DFT results

DFT (LDA) gives Si2H2Cl4 (space group P21/c) (remark: doubtful) a hole eff. mass (directional harmonic avg.) of 2.158 mₑ.
DFT-r2SCAN gives BiBrCa4Te2 (space group P2) a hole eff. mass (directional harmonic avg.) of 0.576 mₑ and an energy relative to the I4/mmm ordering of 8.610 meV per atom.
DFT-r2SCAN predicts that O5SnW (space group C2) (+3% uniaxial deformation along [010], cell otherwise fixed) has a hole eff. mass (directional harmonic avg.) of 3.268 mₑ and an axial stress under uniaxial loading (tensile positive) of 5.983 GPa.
DFT (LDA) predicts that Cl2H5N (space group Imm2) (+5.4% shear, axes [010] and [001]) (remark: doubtful) has a hole eff. mass (directional harmonic avg.) of 1.924 mₑ.
MS2 predicts that a two-dimensional crystal of BiSbTe3 (+4% uniaxial strain along the shortest lattice vector) has a hole eff. mass (directional harmonic avg.) of 0.377 mₑ, an E_strain of 8.335 meV per atom and a uniaxial stress (tension positive) of 2.060 N/m.
DFT (LDA) gives GeMn2Se4 (space group I-42m) (uniaxial [001] strain of -2.4%) (remark: doubtful) a hole eff. mass (directional harmonic avg.) of 2.484 mₑ.
mBJ gives GeMgO3 ilmenite (uniaxial [1-100] strain of -0.5%) (remark: doubtful) a hole eff. mass (directional harmonic avg.) of 2.202 mₑ.
DFT-PBEsol predicts that BaSr3S4 (space group P4/mmm) has a hole eff. mass (directional harmonic avg.) of 0.512 mₑ, a G_VRH of 31.49 GPa, a Young's modulus E in the Hill approximation of 78.37 GPa, an elastic tensor component C11 of 90.45 GPa and an elastic tensor component C12 of 44.39 GPa.
DFT-HSE06 gives Cl2IKLi2 (space group I-42m) (at the lattice parameters of Li2TlICl2) (remark: doubtful) a hole eff. mass (directional harmonic avg.) of 2.203 mₑ.
HLE17 predicts that Cl4Xe (space group I4/m) (under 4 GPa pressure) has a hole eff. mass (directional harmonic avg.) of 1.655 mₑ.
DFT-r2SCAN predicts that AlBGaP3 (space group Cm) has a hole eff. mass (directional harmonic avg.) of 0.289 mₑ, a G_VRH of 73.37 GPa, a Young's modulus E in the Hill approximation of 179.0 GPa, a ν_VRH of 0.220 and an empirical-model Hv of 11.08 GPa.
rSCAN predicts that S6Sr3Te (space group C2/m) (remark: doubtful: the gap is so narrow that the bands may be inverted) has a hole eff. mass (directional harmonic avg.) of 1.530 mₑ.
DFT-HSE06 gives KCN5O2 (space group Cc) (-0.5% biaxial strain in the (001) plane) (remark: doubtful) a hole eff. mass (directional harmonic avg.) of 2.837 mₑ.
DFT-PBEsol predicts that ordered Sc2Te0.5Se2.5 (space group C2) (uniaxial [100] strain of +2.4%) has a hole eff. mass (directional harmonic avg.) of 0.303 mₑ, an E_strain of 2.749 meV per atom and an axial stress under uniaxial loading (tensile positive) of 1.534 GPa.
DFT-r2SCAN predicts that Al2N5Sc2Y (space group C2/m) (+0.5% (001) biaxial strain) has a hole eff. mass (directional harmonic avg.) of 0.480 mₑ, an E_strain of 0.723 meV per atom and a mean in-plane stress σ∥ (positive = tensile) of 2.411 GPa.
DFT-PBEsol gives KLi4Rb3Te4 (space group I4mm) (-1% (001) biaxial strain) (remark: doubtful) a hole eff. mass (directional harmonic avg.) of 0.735 mₑ.
DFT-r2SCAN gives N3NbSr3 (space group Cmcm) (at the lattice parameters of Ca3NbN3) (remark: doubtful) a hole eff. mass (directional harmonic avg.) of 1.481 mₑ.
DFT-PBEsol gives 21R-SiC (space group R3m) (remark: doubtful: the result may have an error that comes from the set-up or the analysis) a hole eff. mass (directional harmonic avg.) of 0.620 mₑ. In the lab, SiC (6H, P63mc) shows a hole mass of 1 m_e (p-type, Hall measurements).
HISS predicts that B2GeMnO6 (space group R-3) (FM ordering) (remark: doubtful) has a hole eff. mass (directional harmonic avg.) of 2.628 mₑ.
DFT-r2SCAN predicts that Al2InN4Sc (space group P3m1) has a hole eff. mass (directional harmonic avg.) of 0.767 mₑ.
r2SCAN-L predicts that Ba3O9Ti2Zr (space group Amm2) (under 12 GPa pressure) (remark: doubtful) has a hole eff. mass (directional harmonic avg.) of 1.427 mₑ.
DFT-PBEsol predicts that OSe3Te (space group P1) (under 4 GPa pressure) (remark: doubtful) has a hole eff. mass (directional harmonic avg.) of 0.513 mₑ.
MS1 predicts that AlGa4NP4 (space group R3m) has a hole eff. mass (directional harmonic avg.) of 0.275 mₑ.
non-SCC DFTB+LJ (tight binding) predicts that C30H18 (space group C2/c) (under 8 GPa pressure) has a hole eff. mass (directional harmonic avg.) of 2.451 mₑ.